Computed values

[HSE06 hybrid DFT] Rb2WClI5 (space group I4mm) (remark: doubtful: it includes the strain energy of another functional's geometry): ΔEf = -0.90 eV/atom
[r2SCAN meta-GGA] MgZn3SSe3 (space group Cm), Sb substituting for Mg, 1 in 4 (remark: doubtful: the moment doesn't fit the electron count, so bands are partly filled on this k-mesh): net μ_spin per cell = 0.778 μ_B, largest atomic spin magnetic moment = 0.267 μ_B
[DFT (PBEsol)] La3Pt3Ge (space group P-1), neutral La vacancy (15-fold site), 28-atom cell, from the pure elements: formation energy = 3.61 eV
[SevenNet-0 (machine-learned potential)] PtTiS4 (space group I4_1md): atomic volume = 18.9 Å3/atom
[r2SCAN meta-GGA] Nb2RhCo2 (space group P4/mbm), (100) surface, 10.1 Å film: electronic density of states near the Fermi level (within about 0.2 eV) = 0.930 states/eV per atom
[WC] GaZnAg3Mg(100) surface (space group P2_1/m), 14.8 Å film (remark: doubtful: it includes the strain energy of another functional's geometry): surface energy σ = 1.20 J/m2
[GAM] GaInSSe (space group C2/m), As on the S site (AsS), 1 in 6 (remark: doubtful: it includes the strain energy of another functional's geometry): substitution energy = 1.69 eV
[BEEF-vdW] Pb3Ti8SiN4 (space group R-3m): electronic density of states near the Fermi level (within about 0.4 eV) = 0.697 states/eV per atom
[DFT (PBEsol)] AuAg (space group Imma), (001) surface, 10.1 Å film (remark: doubtful): workfunction = 4.72 eV
[SG4] Al4Cu2Ag(10-11) surface (space group R-3m), 12.0 Å film: electronic density of states near the Fermi level (within about 0.2 eV) = 0.365 states/eV per atom
[PBEsol+DMFT] AlCoY2(110) surface (space group P4/mmm), 4.8 Å film: calculated VBM–CBM gap = 0.00 eV
[r2SCAN meta-GGA] CdZn5SSe5 (space group Cm), neutral Zn vacancy (site 5 of 5), 36-atom cell (remark: doubtful: the moment doesn't fit the electron count, so bands are partly filled on this k-mesh): net μ_spin per cell = 1 μ_B, largest atomic spin magnetic moment = 0.169 μ_B
[r²SCAN+rVV10] Ga4CuNi3Ca2 (space group P-4m2), neutral Ni on the Ga site (NiGa) (site 3 of 3), 30-atom cell: electronic density of states near the Fermi level (within about 0.4 eV) = 0.522 states/eV per atom
[DFT (PBEsol)] Sn2AgAu (space group P2_1/m): atomic volume = 21.4 Å3/atom
[DFT (PBEsol)] Bi3Ag16Ca4Sb (space group P-43m): ΔEf = -0.26 eV/atom
[HSE06 hybrid DFT] SrAs2Se3S (space group P1): atomic volume = 29.2 Å3/atom
[GW (G₀W₀@r²SCAN)] AgLi5O4 (space group C2/m): median energy of optical transitions = 7.383 eV
[SevenNet-l3i5 (machine-learned potential)] Zn2SrGeSi (space group I4mm), neutral Sr monovacancy (VSr), 25-atom cell, from the pure elements: formation energy = 2.24 eV
[PET-OMat-S (machine-learned potential)] Ti3NbRu3Co (space group Amm2), neutral Ti vacancy (site 1 of 2), 32-atom cell, from the pure elements: formation energy = 2.77 eV
[r2SCAN meta-GGA] La2Pd3InSn4 (space group P-4m2), neutral Sn vacancy (site 2 of 3), 30-atom cell, from the pure elements: formation energy = 1.79 eV
[r2SCAN meta-GGA] Sc5As4Se (space group I4/m), neutral Sc monovacancy (VSc) (next to 5 As and 1 Se), 30-atom cell, from the pure elements: formation energy = 4.09 eV
[N12-SX] Al2BAs3 (space group I-4m2), (100) surface, 7.5 Å film: calculated VBM–CBM gap = 0.78 eV
[DFT (PBEsol)] Zn2Co2Cr (space group I4/mmm), Ti on the Cr site (TiCr), 1 in 5: electronic density of states near the Fermi level (within about 0.4 eV) = 0.741 states/eV per atom
[HSE06 hybrid DFT] TlMgO6I (space group P312), neutral interstitial Tl (Tl_i), 27-atom cell: calculated widest band gap in the vicinity of the Fermi level = 0.249 eV, calculated energy separation between the highest filled and lowest empty states = 0.000 eV
[r²SCAN+SOC] La4Ba2As3N2 (space group I4/mmm) (remark: doubtful: it includes the strain energy of another functional's geometry): ΔEf = -1.48 eV/atom
[DFT (PBEsol)] Pb7S2Se2Te3(100) surface (space group P-1), 8.9 Å film: calculated minimum direct band gap = 0.458 eV
[DFT (PBEsol)] ZnMg3O4 (space group Cm), Au on the Mg site (AuMg) (site 1 of 3), 1 in 12: substitution energy = 7.25 eV
[N12-SX] Al12Nb3Ti (space group Im-3m): electronic density of states near the Fermi level (within about 0.4 eV) = 0.426 states/eV per atom
[r2SCAN meta-GGA] Al2HfSc9 (space group P4/mmm), neutral Al monovacancy (VAl), 24-atom cell, from the pure elements: formation energy = 3.54 eV
[DFT (PBEsol)] AgY5 (space group P4/mmm), Zr on the Y site (ZrY) (site 1 of 3), 1 in 20: electronic density of states near the Fermi level (within about 0.4 eV) = 1.381 states/eV per atom
[HSE06 hybrid DFT] W2Nb2STe7 (space group P3m1), neutral interstitial Te (Te_i), 36-atom cell, from the pure elements (remark: doubtful: it includes the strain energy of another functional's geometry): formation energy = 2.02 eV
[r2SCAN meta-GGA] Zr2N2O(110) surface (space group C2/m), 11.7 Å film: electron affinity χ = 3.03 eV